Calculations on the neutral Cu_{Ni} defect in InCuNiHf in P-3m1 (32-atom cell, from the pure elements) with MACE-MPA-0 (machine-learned potential) yield a formation energy of 0.47 eV. With r²SCAN, we obtain for the (111) surface of Ni2As in Fm-3m (6.2 Å film) a work function of 4.59 eV. With AM05, we obtain for SnSr2BaO in P4/mmm a formation energy of -1.57 eV per atom. Calculations on the Si_{As} defect (site 1 of 3) in ordered MoAs0.75P0.25 in Pm (1 in 12) with SevenNet-0 (machine-learned potential) yield a substitution energy of -0.19 eV. With HSE06, we obtain for MgSi2O5 in Cmcm a computed band gap of 6.27 eV. Calculations on the K_{Sr} defect in Pt3SrP in C2/m (1 in 6) with MS-B86bl (remark: doubtful: the cells may differ in a second way, such as a distortion that only some of them made, so their differences needn't come from the stated change) yield a density of states within about 0.4 eV of the Fermi level of 0.350 states/eV per atom. Calculations on the Mg_{Ag} defect in VAgSrO4 in P21/m (1 in 4) with PBEsol yield a lattice constant a of 5.617 Å, a lattice constant b of 6.072 Å, a lattice constant c of 6.697 Å, a mean distance from the doped site to its 4 nearest neighbours of 2.029 Å and a change in volume per atom of -1.473 %. With DD-r2SCANH, we obtain for the neutral O_{i} defect in NiCO5 in P1 (35-atom cell) (remark: doubtful: a missing or small moment may come from starting with too little spin, or none) a computed widest gap near the Fermi level of 2.119 eV, a computed gap between filled and empty levels of 2.119 eV and a net spin moment of the cell of 10 μB. Calculations on the neutral Pt_{Zr} defect in Ga2PtZr in Pnma (32-atom cell, from the pure elements) with PBEsol yield a formation energy of 2.39 eV. With HSE06, we obtain for InPdPtZr in F-43m (remark: doubtful: it includes the strain energy of another functional's geometry) a formation energy of -0.97 eV per atom. With r²SCAN, we obtain for Cu7Pt2Co3 in P2/m a magnetic moment of 0.52 μB per atom. Calculations on a Zr2Mn2CGe2(100) slab in I4/mmm (5.7 Å film) with r²SCAN yield a work function of 4.06 eV.